Relaxed structures from a DFT study of Ta substituting for Sc at the Σ3 (112)[1-10] symmetric tilt grain boundary in L12 Al3Sc

They can include metastable forms and reference structures, such as a clean host or a free molecule. Learned potentials proposed many of the starting structures, and made any amorphous part.

A slab (Al180Sc59Ta), relaxed in r2SCAN with the first 40 atoms held:
240
Lattice="11.5587 7.0782 0 -11.5587 7.0782 0 0 0 37.88" pbc="T T F"
Sc -2.837 4.815 17.928
Sc 2.929 4.818 17.918
Sc -2.837 11.892 17.928
Sc 2.929 11.896 17.918
Al -5.735 4.847 17.97
Al 0.047 4.75 18.023
Al 5.824 4.847 17.97
Al 0.047 11.828 18.023
Al -9.948 7.14 18.99
Al -1.516 7.138 18.99
Al 1.611 7.14 18.99
Al 10.043 7.139 18.99
Al -7.164 7.185 18.992
Al -4.304 7.18 18.992
Al 4.395 7.185 18.992
Al 7.255 7.18 18.992
Sc 0.047 2.251 20.009
Sc 0.047 9.329 20.009
Al -7.126 4.617 20.231
Al -4.346 4.615 20.234
Al 4.433 4.617 20.231
Al 7.213 4.615 20.234
Al -1.445 4.704 20.295
Al 1.534 4.707 20.292
Al -1.445 11.782 20.295
Al 1.534 11.785 20.292
Sc -2.911 2.212 20.728
Sc 2.998 2.212 20.741
Al -5.736 9.197 20.747
Al 5.823 9.198 20.747
Sc -2.911 9.29 20.728
Sc 2.998 9.29 20.741
Al -7.139 6.947 21.748
Al 4.42 6.946 21.748
Al -10.132 7.026 21.709
Al -1.352 7.026 21.714
Al 1.427 7.026 21.709
Al 10.207 7.026 21.714
Al -4.331 6.947 21.751
Al 7.228 6.947 21.751
Al -2.636 7.214 6.511
Al 0.093 0.66 6.613
Al 8.889 6.886 6.635
Al 0.059 7.702 6.585
Al -5.465 7.208 6.683
Al 5.691 7.287 6.676
Al 1.777 2.578 7.114
Al -1.715 2.467 7.183
Al -7.051 9.433 7.213
Al 7.253 9.362 7.231
Al 4.325 9.53 7.234
Al 1.61 9.689 7.173
Al -4.211 9.575 7.329
Al -1.623 9.641 7.278
Sc -0.036 4.948 7.474
Sc -0.102 12.1 7.457
Al 5.988 4.829 7.908
Al -5.813 4.792 7.976
Sc 3.121 4.846 7.988
Sc -3.022 4.805 8.054
Sc 2.969 11.921 8.053
Ta -2.882 11.835 8.368
Al -10.015 7.22 8.808
Al 1.529 7.2 8.781
Al 7.298 7.145 8.942
Al -7.156 7.215 8.912
Al -1.412 7.194 8.922
Al -4.225 7.244 9.032
Al 4.358 7.246 8.975
Al 10.15 7.171 8.953
Al -2.863 2.431 9.743
Sc 0.046 2.48 9.669
Al 2.962 2.476 9.692
Sc 0.049 9.582 9.734
Al 2.932 9.555 9.725
Al -2.841 9.533 9.846
Sc 5.832 9.536 9.808
Sc -5.718 9.566 9.842
Al 1.464 4.869 10.428
Al -1.364 4.858 10.459
Al 1.461 11.969 10.489
Al -4.303 4.84 10.587
Al 7.261 4.835 10.65
Al -7.196 4.851 10.573
Al 4.38 4.859 10.561
Al -1.345 11.937 10.569
Al 0.064 0.148 11.399
Sc -8.624 7.22 11.426
Al -5.742 7.198 11.447
Al 0.059 7.204 11.383
Sc 2.922 7.21 11.428
Al 5.818 7.199 11.443
Sc -2.831 7.19 11.476
Sc 8.716 7.187 11.466
Al -1.384 2.483 12.243
Al 1.484 2.502 12.222
Al -4.287 9.545 12.331
Al 7.27 9.544 12.292
Al -7.183 9.553 12.293
Al -1.376 9.552 12.292
Al 1.49 9.569 12.251
Al 4.378 9.555 12.289
Sc 0.048 4.85 13.043
Sc -5.732 4.841 13.085
Al -2.829 4.82 13.08
Al 2.92 4.835 13.057
Sc 5.822 4.846 13.089
Al -2.828 11.902 13.111
Sc 0.054 11.931 13.062
Al 2.927 11.918 13.069
Al -10.068 7.218 13.932
Al -7.193 7.216 13.934
Al -1.386 7.209 13.947
Al 1.486 7.213 13.931
Al 4.366 7.216 13.933
Al 7.28 7.217 13.948
Al 10.171 7.218 13.944
Al -4.279 7.212 13.951
Sc -2.843 2.48 14.839
Al 0.046 2.481 14.792
Sc 2.934 2.485 14.83
Al -5.738 9.574 14.823
Al 0.048 9.556 14.81
Sc 2.938 9.561 14.837
Al 5.824 9.571 14.812
Sc -2.844 9.552 14.866
Al -7.184 4.87 15.546
Al 1.475 4.851 15.546
Al 4.372 4.872 15.546
Al -1.384 4.847 15.553
Al -4.282 4.863 15.554
Al 7.276 4.87 15.557
Al -1.383 11.93 15.559
Al 1.479 11.931 15.55
Sc -5.733 7.219 16.415
Sc 5.823 7.22 16.414
Sc 0.048 0.119 16.476
Al -8.609 7.22 16.455
Al -2.856 7.211 16.466
Sc 0.046 7.193 16.479
Al 2.947 7.217 16.453
Al 8.702 7.218 16.464
Al 1.543 2.397 17.449
Al -1.448 2.397 17.451
Al -1.448 9.471 17.46
Al 1.545 9.473 17.453
Al -7.157 9.506 17.559
Al -4.31 9.502 17.58
Al 4.403 9.506 17.558
Al 7.251 9.504 17.571
Al -2.857 4.576 22.625
Al 2.944 4.574 22.624
Al -2.857 11.654 22.625
Al 2.943 11.652 22.623
Sc -5.739 4.563 22.656
Sc 0.046 4.615 22.651
Sc 5.819 4.563 22.656
Sc 0.046 11.694 22.651
Al -1.382 2.222 23.289
Al 1.465 2.219 23.291
Al -1.382 9.3 23.289
Al 1.465 9.298 23.291
Al 7.268 9.28 23.35
Al -7.175 9.281 23.356
Al -4.29 9.28 23.35
Al 4.384 9.28 23.355
Sc -8.63 6.974 24.237
Al -5.73 6.965 24.233
Al 0.036 6.984 24.223
Sc 2.929 6.974 24.236
Al 5.828 6.965 24.233
Al 0.036 14.062 24.223
Sc -2.844 6.971 24.262
Sc 8.715 6.971 24.262
Al -7.177 4.61 25.11
Al -4.293 4.61 25.101
Al -1.399 4.611 25.09
Al 1.488 4.612 25.101
Al 4.381 4.609 25.111
Al 7.265 4.61 25.101
Al -1.399 11.689 25.089
Al 1.488 11.691 25.1
Al -2.841 2.234 25.895
Sc 0.035 2.249 25.861
Al 2.933 2.244 25.915
Sc -5.723 9.319 25.88
Al -2.841 9.313 25.895
Sc 0.035 9.328 25.861
Al 2.933 9.32 25.914
Sc 5.836 9.32 25.879
Al -10.11 6.968 26.729
Al -7.141 6.963 26.732
Al 1.447 6.967 26.727
Al 4.42 6.962 26.73
Al -4.29 6.959 26.797
Al -1.399 6.962 26.791
Al 7.269 6.959 26.797
Al 10.16 6.962 26.791
Sc -2.844 4.562 27.541
Sc -2.843 11.641 27.54
Al -5.717 4.586 27.65
Al 0.028 4.587 27.639
Sc 2.933 4.628 27.612
Al 5.843 4.585 27.649
Al 0.029 11.665 27.639
Sc 2.933 11.705 27.605
Al 1.449 2.272 28.44
Al -1.379 9.304 28.45
Al -7.139 9.35 28.442
Al 1.448 9.353 28.439
Al 4.42 9.354 28.441
Al -1.38 2.226 28.451
Al -4.305 9.302 28.456
Al 7.253 9.302 28.455
Al -8.625 7.109 28.995
Al 2.934 7.118 28.986
Al -2.843 6.847 29.329
Al 8.714 6.848 29.329
Sc -5.773 6.953 29.366
Sc 0.09 6.952 29.363
Sc 5.784 6.953 29.366
Sc 0.088 14.03 29.363
Al -7.063 4.492 30.185
Al -4.263 4.541 30.177
Al -1.428 4.541 30.18
Al 1.359 4.489 30.178
Al 4.508 4.487 30.185
Al 7.3 4.541 30.177
Al -1.424 11.62 30.179
Al 1.37 11.572 30.178
Sc -2.843 2.106 30.911
Sc 2.938 2.118 30.923
Al 0.011 2.337 30.924
Sc -2.838 9.185 30.911
Sc 2.938 9.191 30.922
Al -5.699 9.414 30.93
Al 0.015 9.418 30.922
Al 5.856 9.418 30.927
Al -8.632 6.223 31.412
Al 2.927 6.213 31.393

A slab (Al180Sc59Ta, net moment 0.3 μB), relaxed in r2SCAN with the first 40 atoms held:
240
Lattice="11.5587 7.0782 0 -11.5587 7.0782 0 0 0 37.88" pbc="T T F"
Sc -2.837 4.815 17.928
Sc 2.929 4.818 17.918
Sc -2.837 11.892 17.928
Sc 2.929 11.896 17.918
Al -5.735 4.847 17.97
Al 0.047 4.75 18.023
Al 5.824 4.847 17.97
Al 0.047 11.828 18.023
Al -9.948 7.14 18.99
Al -1.516 7.138 18.99
Al 1.611 7.14 18.99
Al 10.043 7.139 18.99
Al -7.164 7.185 18.992
Al -4.304 7.18 18.992
Al 4.395 7.185 18.992
Al 7.255 7.18 18.992
Sc 0.047 2.251 20.009
Sc 0.047 9.329 20.009
Al -7.126 4.617 20.231
Al -4.346 4.615 20.234
Al 4.433 4.617 20.231
Al 7.213 4.615 20.234
Al -1.445 4.704 20.295
Al 1.534 4.707 20.292
Al -1.445 11.782 20.295
Al 1.534 11.785 20.292
Sc -2.911 2.212 20.728
Sc 2.998 2.212 20.741
Al -5.736 9.197 20.747
Al 5.823 9.198 20.747
Sc -2.911 9.29 20.728
Sc 2.998 9.29 20.741
Al -7.139 6.947 21.748
Al 4.42 6.946 21.748
Al -10.132 7.026 21.709
Al -1.352 7.026 21.714
Al 1.427 7.026 21.709
Al 10.207 7.026 21.714
Al -4.331 6.947 21.751
Al 7.228 6.947 21.751
Al -2.645 7.159 6.488
Al 9.079 7.169 6.47
Al 0.198 0.642 6.576
Al 6.214 7.187 6.636
Al 0.028 7.811 6.595
Al -5.586 7.166 6.691
Al 1.776 9.651 7.1
Al -1.548 2.56 7.198
Al 1.713 2.634 7.197
Al 4.482 9.397 7.189
Al -1.74 9.649 7.166
Al -7.179 9.517 7.322
Al -4.353 9.467 7.276
Al 7.374 9.497 7.281
Sc 0.047 5.048 7.422
Sc -0.049 12.051 7.473
Al -5.705 4.759 7.965
Al 5.668 4.821 7.958
Sc 3.058 11.915 7.999
Sc -2.913 4.833 8.119
Sc -3.059 11.952 8.07
Ta 2.984 4.714 8.362
Al 1.611 7.145 8.697
Al 4.37 7.134 8.827
Al -10.015 7.199 8.821
Al -7.178 7.23 8.942
Al -1.417 7.207 8.905
Al 10.16 7.215 8.916
Al -4.242 7.231 9.008
Al 7.32 7.257 9.046
Sc 0.065 9.551 9.649
Sc 0.078 2.512 9.723
Al 2.959 9.51 9.656
Al 2.951 2.444 9.803
Al -2.824 2.475 9.781
Sc 5.829 9.534 9.817
Al -2.856 9.562 9.761
Sc -5.728 9.562 9.857
Al 1.456 11.944 10.437
Al -1.357 4.879 10.507
Al 1.454 4.876 10.54
Al -1.364 11.944 10.463
Al -7.183 4.839 10.553
Al -4.287 4.841 10.6
Al 4.368 4.833 10.643
Al 7.265 4.854 10.611
Al 0.059 0.126 11.386
Sc -8.631 7.2 11.435
Al 0.06 7.226 11.38
Sc 2.935 7.206 11.414
Al 5.817 7.197 11.444
Al -5.735 7.193 11.45
Sc -2.835 7.205 11.46
Sc 8.73 7.197 11.472
Al -1.376 9.57 12.237
Al 1.486 9.569 12.21
Al -1.383 2.484 12.266
Al 1.48 2.479 12.279
Al -7.179 9.542 12.325
Al 4.375 9.544 12.278
Al -4.278 9.553 12.31
Al 7.274 9.55 12.3
Sc 0.051 11.926 13.045
Sc -5.738 4.838 13.082
Al -2.829 4.83 13.085
Al 2.921 4.836 13.095
Sc 5.826 4.844 13.094
Sc 0.048 4.855 13.056
Al -2.825 11.904 13.083
Al 2.921 11.906 13.06
Al -10.073 7.211 13.937
Al -7.192 7.209 13.941
Al -4.277 7.212 13.944
Al -1.385 7.219 13.934
Al 1.487 7.221 13.926
Al 4.364 7.218 13.936
Al 7.279 7.215 13.947
Al 10.173 7.212 13.943
Sc -2.844 2.479 14.847
Al 0.046 2.478 14.808
Al -5.732 9.573 14.826
Sc -2.841 9.557 14.842
Al 0.047 9.559 14.788
Sc 2.935 9.562 14.825
Al 5.824 9.572 14.812
Sc 2.938 2.478 14.86
Al -7.184 4.865 15.547
Al 1.476 11.926 15.546
Al -4.283 4.866 15.553
Al -1.386 4.852 15.554
Al 1.476 4.855 15.551
Al 4.375 4.872 15.551
Al 7.28 4.868 15.556
Al -1.382 11.926 15.552
Sc -5.735 7.218 16.414
Sc 5.824 7.221 16.415
Sc 0.046 0.115 16.477
Al -8.611 7.212 16.457
Al -2.857 7.215 16.461
Sc 0.046 7.198 16.474
Al 2.947 7.222 16.454
Al 8.703 7.214 16.463
Al 1.544 9.475 17.448
Al -1.451 2.394 17.458
Al 1.543 2.394 17.458
Al -1.448 9.474 17.452
Al -7.154 9.505 17.568
Al -4.307 9.503 17.572
Al 4.403 9.507 17.556
Al 7.249 9.504 17.569
Al -2.857 4.576 22.625
Al 2.943 4.574 22.623
Al -2.857 11.654 22.625
Al 2.944 11.652 22.623
Sc -5.739 4.563 22.656
Sc 0.046 4.615 22.651
Sc 5.82 4.563 22.656
Sc 0.046 11.694 22.651
Al -1.382 2.221 23.289
Al 1.465 2.219 23.291
Al -1.382 9.3 23.289
Al 1.465 9.298 23.291
Al -7.175 9.28 23.356
Al -4.29 9.28 23.35
Al 4.383 9.28 23.356
Al 7.268 9.28 23.35
Sc -8.63 6.973 24.237
Al -5.73 6.965 24.233
Al 0.036 6.984 24.223
Sc 2.929 6.974 24.237
Al 5.828 6.965 24.233
Al 0.036 14.062 24.223
Sc -2.843 6.971 24.262
Sc 8.715 6.971 24.262
Al -7.177 4.609 25.11
Al -4.294 4.61 25.101
Al -1.399 4.611 25.089
Al 1.488 4.612 25.1
Al 4.381 4.609 25.11
Al 7.265 4.61 25.101
Al -1.399 11.689 25.089
Al 1.488 11.69 25.1
Al -2.841 2.234 25.895
Sc 0.035 2.249 25.861
Al 2.933 2.243 25.914
Sc -5.723 9.319 25.879
Al -2.841 9.312 25.895
Sc 0.035 9.327 25.861
Al 2.933 9.321 25.914
Sc 5.836 9.319 25.879
Al -10.111 6.967 26.728
Al -7.14 6.962 26.731
Al 1.448 6.967 26.728
Al 4.419 6.962 26.731
Al -4.29 6.958 26.797
Al -1.398 6.962 26.791
Al 7.269 6.958 26.797
Al 10.16 6.962 26.791
Sc -2.843 4.562 27.54
Sc -2.843 11.641 27.541
Al -5.717 4.586 27.649
Al 0.029 4.587 27.639
Sc 2.933 4.627 27.608
Al 5.842 4.585 27.649
Al 0.029 11.665 27.639
Sc 2.933 11.705 27.608
Al -1.379 2.226 28.45
Al 1.449 2.273 28.44
Al -7.139 9.351 28.442
Al 1.448 9.352 28.439
Al 4.42 9.352 28.442
Al -4.305 9.302 28.455
Al -1.379 9.304 28.45
Al 7.253 9.302 28.455
Al -8.625 7.112 28.992
Al 2.934 7.114 28.989
Al -2.843 6.847 29.329
Al 8.715 6.847 29.329
Sc -5.774 6.953 29.366
Sc 0.09 6.952 29.363
Sc 5.784 6.953 29.366
Sc 0.089 14.03 29.363
Al -7.057 4.49 30.185
Al -4.261 4.541 30.177
Al -1.426 4.541 30.179
Al 1.364 4.491 30.177
Al 4.502 4.489 30.184
Al 7.298 4.541 30.177
Al -1.426 11.62 30.18
Al 1.366 11.57 30.178
Sc -2.841 2.106 30.911
Sc 2.938 2.115 30.923
Al 0.013 2.338 30.922
Sc -2.84 9.185 30.911
Sc 2.938 9.193 30.922
Al -5.7 9.416 30.928
Al 0.013 9.417 30.922
Al 5.858 9.416 30.928
Al -8.631 6.218 31.404
Al 2.927 6.217 31.399

A slab (Al180Sc59Ta, net moment 0.9 μB), relaxed in r2SCAN with the first 40 atoms held:
240
Lattice="11.5587 7.0782 0 -11.5587 7.0782 0 0 0 37.88" pbc="T T F"
Sc -2.837 4.815 17.928
Sc 2.929 4.818 17.918
Sc -2.837 11.892 17.928
Sc 2.929 11.896 17.918
Al -5.735 4.847 17.97
Al 0.047 4.75 18.023
Al 5.824 4.847 17.97
Al 0.047 11.828 18.023
Al -9.948 7.14 18.99
Al -1.516 7.138 18.99
Al 1.611 7.14 18.99
Al 10.043 7.139 18.99
Al -7.164 7.185 18.992
Al -4.304 7.18 18.992
Al 4.395 7.185 18.992
Al 7.255 7.18 18.992
Sc 0.047 2.251 20.009
Sc 0.047 9.329 20.009
Al -7.126 4.617 20.231
Al -4.346 4.615 20.234
Al 4.433 4.617 20.231
Al 7.213 4.615 20.234
Al -1.445 4.704 20.295
Al 1.534 4.707 20.292
Al -1.445 11.782 20.295
Al 1.534 11.785 20.292
Sc -2.911 2.212 20.728
Sc 2.998 2.212 20.741
Al -5.736 9.197 20.747
Al 5.823 9.198 20.747
Sc -2.911 9.29 20.728
Sc 2.998 9.29 20.741
Al -7.139 6.947 21.748
Al 4.42 6.946 21.748
Al -10.132 7.026 21.709
Al -1.352 7.026 21.714
Al 1.427 7.026 21.709
Al 10.207 7.026 21.714
Al -4.331 6.947 21.751
Al 7.228 6.947 21.751
Al -2.546 7.093 6.502
Al 9.042 7.142 6.477
Al 0.154 0.514 6.566
Al 0.177 7.349 6.629
Al -5.516 7.175 6.669
Al 6.037 7.168 6.688
Al 1.475 2.674 7.13
Al -1.446 2.567 7.175
Al -7.256 9.417 7.213
Al -4.209 9.434 7.224
Al 4.38 9.379 7.207
Al 7.394 9.423 7.239
Al -1.515 9.485 7.19
Al 1.605 9.51 7.172
Sc -0.035 12.015 7.554
Al -5.746 4.75 7.934
Al 5.775 4.759 7.939
Ta -0.026 4.908 7.907
Sc 2.939 4.854 7.982
Sc 3.001 11.834 8.012
Sc -2.927 4.785 8.089
Sc -2.962 11.864 8.073
Al -9.99 7.195 8.785
Al -7.168 7.182 8.894
Al 1.485 7.161 8.911
Al 4.372 7.199 8.936
Al 10.15 7.194 8.919
Al -4.204 7.208 9.003
Al -1.36 7.154 8.951
Al 7.332 7.204 9.017
Sc 0.06 2.487 9.74
Al 2.949 2.459 9.696
Al 2.948 9.518 9.73
Sc 0.063 9.582 9.738
Al -2.836 2.444 9.775
Sc -5.715 9.534 9.787
Al -2.827 9.525 9.767
Sc 5.844 9.538 9.802
Al 4.358 4.837 10.542
Al -1.345 4.869 10.496
Al 1.433 4.873 10.463
Al -1.365 11.947 10.497
Al 1.468 11.955 10.473
Al -7.185 4.833 10.55
Al -4.286 4.833 10.591
Al 7.262 4.832 10.587
Al 0.061 0.13 11.401
Sc -8.624 7.209 11.417
Al -5.736 7.19 11.424
Al 0.058 7.214 11.418
Sc 2.932 7.2 11.447
Al 5.82 7.19 11.433
Sc -2.838 7.195 11.476
Sc 8.724 7.192 11.469
Al 1.492 2.496 12.244
Al -1.386 2.49 12.268
Al -7.175 9.547 12.27
Al 4.385 9.549 12.286
Al 7.27 9.546 12.297
Al -4.29 9.551 12.291
Al -1.388 9.564 12.268
Al 1.494 9.574 12.257
Sc -5.733 4.845 13.079
Al -2.83 4.826 13.087
Sc 0.05 4.849 13.077
Al 2.923 4.832 13.07
Sc 5.819 4.844 13.079
Al -2.834 11.902 13.082
Sc 0.05 11.929 13.059
Al 2.927 11.913 13.061
Al -10.068 7.214 13.929
Al -7.19 7.216 13.925
Al -4.281 7.215 13.944
Al -1.387 7.216 13.95
Al 1.487 7.217 13.941
Al 4.369 7.214 13.935
Al 7.279 7.213 13.944
Al 10.172 7.213 13.944
Sc -2.844 2.479 14.844
Al 0.046 2.476 14.806
Sc 2.938 2.483 14.826
Al -5.734 9.572 14.806
Sc -2.846 9.557 14.844
Al 0.046 9.559 14.807
Sc 2.94 9.563 14.837
Al 5.826 9.573 14.81
Al -7.182 4.87 15.544
Al 4.377 4.867 15.547
Al 1.479 11.931 15.548
Al -1.385 4.847 15.56
Al 1.477 4.848 15.554
Al -4.284 4.866 15.554
Al 7.275 4.865 15.553
Al -1.385 11.927 15.555
Sc -5.736 7.22 16.41
Sc 5.824 7.22 16.412
Sc 0.047 0.116 16.476
Al -8.61 7.219 16.453
Al -2.858 7.215 16.463
Sc 0.046 7.194 16.48
Al 2.948 7.218 16.456
Al 8.701 7.215 16.464
Al 1.543 2.396 17.448
Al -1.448 2.395 17.453
Al -1.45 9.473 17.456
Al 1.544 9.474 17.452
Al -7.157 9.507 17.556
Al -4.31 9.503 17.57
Al 4.404 9.507 17.56
Al 7.25 9.503 17.571
Al -2.857 4.577 22.625
Al 2.944 4.574 22.624
Al -2.857 11.655 22.625
Al 2.944 11.652 22.624
Sc -5.739 4.563 22.656
Sc 0.046 4.616 22.651
Sc 5.82 4.563 22.656
Sc 0.046 11.694 22.651
Al -1.382 2.222 23.288
Al 1.465 2.22 23.29
Al -1.382 9.3 23.289
Al 1.465 9.298 23.291
Al -7.175 9.281 23.356
Al -4.29 9.28 23.35
Al 4.383 9.28 23.356
Al 7.269 9.28 23.35
Sc -8.63 6.974 24.237
Al -5.73 6.965 24.233
Al 0.036 6.985 24.223
Sc 2.929 6.974 24.237
Al 5.828 6.965 24.233
Al 0.036 14.063 24.223
Sc -2.843 6.971 24.262
Sc 8.715 6.971 24.262
Al -7.177 4.61 25.11
Al -4.293 4.61 25.101
Al -1.399 4.611 25.089
Al 1.488 4.612 25.101
Al 4.381 4.61 25.11
Al 7.265 4.61 25.101
Al -1.399 11.689 25.089
Al 1.488 11.69 25.1
Al -2.841 2.235 25.895
Sc 0.035 2.25 25.86
Al 2.933 2.243 25.914
Sc -5.723 9.32 25.879
Al -2.841 9.313 25.896
Sc 0.035 9.328 25.861
Al 2.933 9.321 25.915
Sc 5.836 9.32 25.879
Al -10.111 6.968 26.728
Al -7.14 6.963 26.731
Al 1.448 6.968 26.729
Al 4.419 6.963 26.731
Al -4.29 6.959 26.797
Al -1.398 6.962 26.792
Al 7.269 6.959 26.797
Al 10.16 6.962 26.791
Sc -2.843 4.563 27.541
Sc -2.843 11.641 27.541
Al -5.717 4.586 27.649
Al 0.029 4.587 27.64
Sc 2.933 4.628 27.608
Al 0.028 11.666 27.639
Sc 2.933 11.705 27.608
Al 5.842 4.586 27.65
Al -1.379 2.227 28.45
Al 1.449 2.273 28.439
Al -7.139 9.352 28.442
Al 1.449 9.352 28.44
Al 4.42 9.352 28.442
Al -4.305 9.302 28.455
Al -1.379 9.305 28.451
Al 7.253 9.302 28.455
Al -8.626 7.113 28.991
Al 2.934 7.114 28.991
Al -2.843 6.848 29.329
Al 8.715 6.848 29.329
Sc -5.774 6.953 29.367
Sc 0.09 6.952 29.365
Sc 5.785 6.953 29.367
Sc 0.088 14.031 29.362
Al -7.057 4.489 30.184
Al -4.261 4.541 30.177
Al -1.426 4.542 30.18
Al 1.365 4.492 30.178
Al 4.501 4.491 30.186
Al 7.298 4.541 30.177
Al -1.425 11.621 30.18
Al 1.367 11.571 30.178
Sc -2.84 2.107 30.911
Sc 2.938 2.115 30.923
Al 0.013 2.338 30.922
Sc -2.84 9.186 30.911
Sc 2.938 9.194 30.923
Al -5.701 9.417 30.928
Al 0.013 9.418 30.923
Al 5.858 9.416 30.929
Al -8.625 6.218 31.403
Al 2.924 6.219 31.404
